crystal, symmetry, system, functional, remark, mean Fermi velocity [×10⁵ m/s]
LiLuSn, P6_3mc, r2SCAN lattice parameters and atomic positions, DFT-HSE06, "this method found a gap on its coarse mesh, which may be false", 5.23
Hf2CuSb3, P-4m2, r2SCAN lattice parameters and atomic positions, r2SCAN with spin–orbit coupling, -, 5.50
Li2PdH2, I4/mmm, r2SCAN lattice parameters and atomic positions, DFT-PBEsol, -, 7.74
Ta2V3Si, P6_3/mmc, r2SCAN lattice parameters and atomic positions, r2SCAN with spin–orbit coupling, -, 2.69
C15 SrAl2, -, r2SCAN lattice parameters and atomic positions, DFT-r2SCAN, -, 7.75
Ni13Ga9, C2/m, "structure optimized with r2SCAN, axes chosen so that a > c > b", DFT-PBEsol, -, 3.24
Hf5Si3, P63/mcm, r2SCAN structure, LAK, -, 4.44
Lu3NiGa5, P-62m, r2SCAN structure, DFT-HSE06, -, 6.08